compound; space group; case; method; calculated band gap [eV]
TaInMn2O6; R3; -; hybrid DFT (HSE06); 3.7
MnP-type ZrTe; -; +1.5% shear strain between [010] and [001]; SCAN; 0.0